Simulation summary

## orthorhombic PtPd5FeCr (No. 38)
MACE-MPA-0 (machine-learned potential) results
compression modulus: 175 GPa

## monoclinic NbCa2N3 (No. 15)
PBEsol results
compression modulus: 125 GPa